Computed values

At the r²SCAN level, La6O6Se3Te2Zn2 [#119] shows an energy of formation of -2.8 eV per atom.

At the r2SCAN+rVV10 level, a CNb3Si3W2(021) slab [#12] shows a surface energy of 2.6 J/m².

According to learned potential, on a structure that it relaxed and DFT didn't, a Bi2Co6Ni2Sn11Te11(001) slab [#2] (slab: large) has an adsorption energy of F by a learned potential, on a structure that it relaxed and DFT didn't of -0.47 eV.

At the HSE06 level, yttrium oxide [#167] shows a calculated least direct gap of 6.16 eV. When Y2O3 (Ia-3) is measured, the band gap is 5.6 eV (approximate).

At the r²SCAN level, Cd2O4Pb [#55] shows a bulk modulus of 137 GPa.

According to r2SCAN+rVV10, a Be2S2SeZn(100) slab [#36] has a surface energy of 0.6 J/m².

According to r2SCAN+rVV10, without spin-orbit coupling, over all directions, orthorhombic silicon disulfide has a mean electron mass of 0.91 electron masses.

According to HSE06, AgCdMgSe4Tl [#156] has a calculated band gap of 0.2 eV.

At the RPBE level, Al2BiAs [I-42d] shows an adsorption energy of N by RPBE of 0.83 eV.

At the r2SCANh level, GaHgO2 [#12] shows an energy of formation of -1.3 eV per atom.

At the r²SCAN level, Al5Co4Mn [#166] shows a density of 5.93 g/cm³, an energy above competing phases of 45 meV/atom, a cohesive energy of 4.46 eV/atom and a states at Fermi level of 0.25 per eV per atom.

At the r²SCAN level, RhCu3Be4 [P4/mmm] shows a net moment of 0.0 μB per atom.